DFT results

At the ωB97X-D3(BJ) level, gaseous Ru(EtCp) (name: (ethylcyclopentadienyl)ruthenium) shows a Hirshfeld charge q(Ru) of 0.23 e, an EtCp ligand charge (Hirshfeld) of -0.23 e, a Hirshfeld spin population on the Ru atom of 0.87 and a Hirshfeld spin population on the ethylcyclopentadienyl ligand of 0.13.

According to ωB97X-D3(BJ), gaseous RuH(PF3)⁻ (triplet, anion of: hydrido(trifluorophosphine)ruthenium) has a Hirshfeld charge q(Ru) of -0.23 e, a Hirshfeld charge q(H) of -0.30 e, a Hirshfeld charge of the trifluorophosphine ligand of -0.47 e, a Hirshfeld spin population on the Ru atom of 2.09, a Hirshfeld spin population on the H atom of 0.00 and a Hirshfeld spin population on the trifluorophosphine ligand of -0.10.

At the ωB97X-D3(BJ) level, gaseous RuMeCl2 (name: dichloro(methyl)ruthenium) shows a Hirshfeld charge q(Ru) of 0.54 e, a Hirshfeld charge on the CH₃ ligand of -0.06 e, a Hirshfeld charge on each Cl atom of -0.24 e, a Hirshfeld spin population on the Ru atom of 2.56, a Hirshfeld spin population on CH₃ of -0.02 and an integrated spin density on each Cl atom (Hirshfeld partitioning) of 0.23.

According to ωB97X-D3(BJ), gaseous Ru(EtCp)⁺ (singlet, cation of: (ethylcyclopentadienyl)ruthenium) has a Hirshfeld charge q(Ru) of 0.60 e and an EtCp ligand charge (Hirshfeld) of 0.40 e.

At the ωB97X-D3(BJ) level, gaseous Ru(dmbd)(CO) (name: carbonyl(2,3-dimethylbutadiene)ruthenium) shows a Hirshfeld charge q(Ru) of 0.31 e, a Hirshfeld charge on the 2,3-dimethylbutadiene ligand of -0.16 e and a Hirshfeld fragment charge of CO of -0.15 e.

At the ωB97X-D3(BJ) level, gaseous Ru(Me-amd)2 (name: bis(N,N'-dimethylacetamidinato)ruthenium) shows a Hirshfeld charge q(Ru) of 0.33 e, a Hirshfeld charge on each N,N'-dimethylacetamidinato ligand of -0.16 e, a Hirshfeld spin population on the Ru atom of 1.75 and a Hirshfeld spin population on each N,N'-dimethylacetamidinato ligand of 0.13.

According to ωB97X-D3(BJ), gaseous RuHF3 (name: trifluorohydridoruthenium) (remark: a ground state's spin is unsure) has a Hirshfeld charge q(Ru) of 0.72 e, a Hirshfeld charge q(H) of -0.02 e and a Hirshfeld charge on each F atom of -0.23 e.

According to ωB97X-D3(BJ), gaseous Ru(EtCp)Et⁻ (doublet, anion of: ethyl(ethylcyclopentadienyl)ruthenium) has a Hirshfeld charge q(Ru) of 0.11 e, an EtCp ligand charge (Hirshfeld) of -0.70 e, an ethyl ligand charge (Hirshfeld) of -0.41 e, a Hirshfeld spin population on the Ru atom of 0.79, a Hirshfeld spin population on the ethylcyclopentadienyl ligand of 0.12 and a Hirshfeld spin population summed over the atoms of the ethyl ligand of 0.09.